First-principles data

near-interfacial P_Si defect with H incorporated in Si4O5N2-on-Si(001), 3.5 angstroms inside the silicon from interface 1 by HSE (remark: one site in one model; its depth differs with its charge) → total spin magnetic moment (q = +2) 0.00 μ_B
substitutional Ga on the As site near the interface of In0.5Ga0.5As grown pseudomorphically on InP(001), at a depth of 3.8 Å in the In0.5Ga0.5As from interface 1, with 2 Ga + 2 In as nearest neighbors by HSE (remark: one site in one model) → total spin magnetic moment (q = 0) 0.00 μ_B, d_min of the Ga atom (bond to Ga, q = 0) 2.416 Å, IAO-based partial atomic charge on Ga at total charge 0 -0.17 e
a Ga dangling bond (backed by three N) with added O near the interface of SiO2 on the polar faces of Al0.25Ga0.75N, 0.6 Å into the Al0.25Ga0.75N from interface 1, the metal face, (0001), of Al0.25Ga0.75N against SiO2 by HSE (remark: one site in one model; the passivant also bonds to other atoms) → total spin magnetic moment (q = -1) 0.00 μ_B, nearest-neighbour distance of the O atom (O–Al), q = -1 1.910 Å, IAO-based partial atomic charge on O at total charge -1 -0.81 e
Ge on Si's site near the interface of HfO2/SiO2 on Si(001), 0.7 Å into the amorphous SiO2 from interface 2, the first interface of SiO2 with HfO2, at a site bonded to 4 O by HSE (remark: one site in one model) → total spin magnetic moment (q = -1) 1 μ_B, nearest-neighbour distance of the Ge atom (Ge–O), q = -1 1.790 Å, IAO-based partial atomic charge on Ge at total charge -1 1.20 e, maximum Hirshfeld spin moment on a single atom (Ge), charge state -1 0.44 μ_B